formula; symmetry; case; method; remark; result
hydroxylated monoclinic HfO2(001), with 7.6 bridging OH per nm²; -; "band of the bend of OH bonded to two Hf (the highest in wavenumber of 5 such; 3 modes per cell) at the reacting site before the step O-H* + HfCl4 → O-HfCl3* + HCl, 1.1 nm² cell"; PBEsol; "not checked against measurements; rough, from few k-points"; infrared intensity per cell, sum of the two in-plane polarizations 520 km/mol
out-diffusion of boron at the (100) face of copper; -; boron at 1.7 atoms per nm², moving from its lowest energy minimum at depths of 2.15 to 4.3 Å to its lowest at depths up to 2.15 Å; rev-vdW-DF2; "not checked against measurements; a whole plane shifted sideways, so it may depend on the slab's size"; "overall activation energy (no ZPE) 0.61 eV; zero-point vibrational energy (ZPVE) correction to the barrier height -0.04 eV; pre-exp. factor (300 °C) 9.4e+12 s⁻¹"
first transition state in the aqueous cleavage of the Si-N bond of Si(NH2)2-NH in the ring Si(NH2)2NH(SiH2NH)3 (a cluster model of silicon nitride) by HF with H3O⁺; -; "3 further explicit waters, etchant at 1 mol/L, its parts already together, associative path; at this point: Si-O forms"; B3LYP-D4/C-PCM; -; "d(Si–N) for the bond to the leaving group 1.684 Å; imaginary-mode frequency νi (magnitude) 116 cm-1; silicon–oxygen separation along the forming bond 2.479 Å; attack angle relative to the bond to the leaving group 83 deg"
gaseous Co(CF3)(CO)3; -; name: tricarbonyl(trifluoromethyl)cobalt; binary-encounter-Bethe (BEB) theory on Hartree-Fock orbitals with an ωB97M-V threshold; "not checked against measurements; its ionization threshold is unsure; a ground state's spin is unsure"; "Maxwell-averaged electron ionisation rate coefficient ⟨σv⟩ at Te = 2 eV 1.6e-16 m³/s; Maxwell-averaged electron ionisation rate coefficient ⟨σv⟩ at Te = 3 eV 1.2e-15 m³/s; Maxwell-averaged electron ionisation rate coefficient ⟨σv⟩ at Te = 5 eV 9.1e-15 m³/s; Maxwell-averaged electron ionisation rate coefficient ⟨σv⟩ at Te = 10 eV 6.2e-14 m³/s"
cubic aluminum monophosphide; -; nickel interstitial, uncharged; PBEsol (partly with r2SCAN force constants) + T-matrix and Boltzmann transport; the same calculation in r2SCAN missed its lab check; "defect concentration at which κ_latt(300 K) is 10% below its defect-free value 5.2e+18 per cm³; defect concentration at which κ_latt(300 K) is 50% below its defect-free value 1.2e+20 per cm³"
surface reaction HCOOH_ads → COOH_ads + H_ads on single-crystal Rh(100); -; -; optB88-vdW//rev-vdW-DF2; not checked against measurements; reaction energy relative to isolated adsorbed species, without coadsorbate interactions -0.67 eV
hydroxylated (101) face of α-cristobalite SiO2 with 4.9 OH nm⁻² present as single silanols; -; loss peak (mostly the C-H stretch of CH bonded to two C and Ru) in the infrared difference spectrum (after less before, reacting groups only, field normal to the surface, 20 cm-1 line width) of the step O-Ru(C5H5)(CO)2* + H2O → O-Ru(OH)(CO)2* + CpH (earlier: RuCpEt(CO)2 binds at O-H and loses Et as C2H6), A_cell = 1.6 nm²; r2SCAN+rVV10; "not checked against measurements; the product may have lower forms"; IR intensity loss per cell (equivalent single line of the same peak height) 6.5 km/mol
gas-phase conversion of Rh(OH)Cl2 to Rh(OH)2Cl via protonolysis by H2O with release of HCl; -; -; PW6B95-D3(BJ)//ωB97X-D3(BJ); "the same calculation in ωB97M-V missed its lab check on transition metals' reaction enthalpies; a ground state's spin is unsure"; heat of reaction ΔH at 298 K 47.2 kJ mol⁻¹
pristine NiSi(010) in the Pnma setting with b as the smallest lattice parameter; -; C atom (bonded to 3 H and B, and to Ni of the surface) of intact adsorbed BMe3, 0.89 nm⁻² coverage; r2SCAN+rVV10; "the thin slab distorts; the surface is metastable, as it has a lower form"; "length of the shortest carbon–hydrogen bond 1.09 Å; longest C-H bond distance 1.14 Å; interatomic distance between bonded C and B atoms 1.62 Å; distance from adsorbate C to the bonded surface Ni atom 2.22 Å; height above the topmost non-hydrogen atom of the adsorbate-free surface 2.3 Å"
adsorbed SiH2Cl2 on 4H-SiC(000-1):H with every surface C site bearing one H; -; coverage 1.02 × 10¹⁴ cm⁻², molecular state; ωB97M-V//r2SCAN+rVV10; not checked against measurements; Ead (negative values indicate attraction to the surface) -0.36 eV
the gas-phase ligand exchange Ir(hfac)(CO)2 + Si2H6 → IrH(CO)2 + CF3C(O)CHC(CF3)OSiH2SiH3; -; hfac: hexafluoroacetylacetonate; ωB97X-D3(BJ); -; "length of the new iridium–hydrogen bond in the first reaction product 1.54 Å; MBO of the newly formed Ir–H bond in product 1 0.97; Hirshfeld partial charge on the Ir atom of the first product -0.01 e; d(Si–O) of the new bond in the second product 1.71 Å; second-product Mayer bond order for the newly created Si–O bond 0.97; reaction-site Si charge in product 2 (Hirshfeld partitioning) 0.30 e"
α-aluminum(III) oxide; R-3c, rhombohedral; calcium on the aluminum site neighboring hafnium on the aluminum site, charge -1, spin 1/2, about C3 symmetry, nucleus: Al with 6 O at 1.84 to 2.01 Å, 3.52 Å from the atom with the most spin, mean of 3 alike; HSE06; -; "²⁷Al CQ -4.34 MHz; η_EFG 0.67; atomic spin population (Voronoi partitioning) 0.001 electrons; integrated p spin density inside the atomic PAW sphere 0.001 electrons"